| Crystal | Symmetry | System | Method | Remark | Surface energy [J/m2] |
|---|---|---|---|---|---|
| trigonal ThFr$_2$I$_6$(10$\bar{1}$0) surface | P$\bar{3}$m1 | 14.5 Å film | PET-MAD-S 1.6 (machine-learned potential) | - | 0.1 |
| Pb₄SSeTe₂ | C2/m | (0 1 0) facet, d_slab = 8.8 Å | DFT (PBEsol) | - | 0.3 |
| tetragonal In$_5$Ir(100) surface | I4/mcm | 7.1 Å film | PET-OMat-S (machine-learned potential) | - | 0.5 |
| tetragonal Zn$_4$Pt$_5$Mg(101) surface | P4/mmm | 8.5 Å film | r²SCAN+SOC | doubtful: it includes the strain energy of another functional's geometry | 1.8 |
| rhombohedral NiCoIn$_2$Sb$_2$(11$\bar{2}$0) surface | R3m | 4.3 Å film | HSE12 | doubtful: it includes the strain energy of another functional's geometry | 0.9 |
| MnCoPtAl | F-43m | (110) surface, 4.2 Å film | SevenNet-0 (machine-learned potential) | - | 1.6 |
| Ra2AuO3 | Immm | (001) surface, 6.7 Å film | PET-MAD-S 1.6 (machine-learned potential) | - | 0.4 |
| La3NTeSe | P21/m | (010) surface, 8.4 Å film | r²SCAN+SOC | doubtful: it includes the strain energy of another functional's geometry | 0.9 |
| tetragonal CuAuTiHf(110) surface | P4mm | 9.3 Å film | HISS | doubtful: it includes the strain energy of another functional's geometry | 1.9 |
| tetragonal Hf$_3$Mg$_5$(110) surface | P4/mmm | 11.0 Å film | DFT (r2SCAN) | - | 1.3 |
| Mg4VO5 | I4/m | (001) surface, 8.5 Å film | DFT (r2SCAN) | not the ground state | 1.1 |
| monoclinic TiNb$_3$Hf$_2$C$_6$(100) surface | C2/m | 9.5 Å film | hybrid DFT (HSE06) | doubtful: it includes the strain energy of another functional's geometry | 3.7 |
| tetragonal Ca$_2$AsH(100) surface | P4/nmm | 8.7 Å film | SCAN+rVV10 | doubtful: it includes the strain energy of another functional's geometry | 0.8 |
| monoclinic Pb$_4$MgSe$_5$(100) surface | C2/m | 6.1 Å film | HISS+SOC | doubtful: it includes the strain energy of another functional's geometry | 0.3 |
| monoclinic ZnTi$_8$Sb$_2$(110) surface | C2/m | 7.8 Å film | DFT (r2SCAN) | - | 1.7 |
| cubic RuCa$_2$H$_6$(111) surface | Fm$\bar{3}$m | 16.4 Å film | DFT-LDA | doubtful: it includes the strain energy of another functional's geometry | 0.7 |